First-principles data

Calculations on W3VSi2C6 in P3m1 (external pressure of 10 GPa) with mBEEF yield a DOS within ~0.4 eV of EF of 0.451 states/eV per atom.

Calculations on Al4SiGe3P4 in Cm with optB86b-vdW yield a theoretical electronic band gap of 0.7 eV.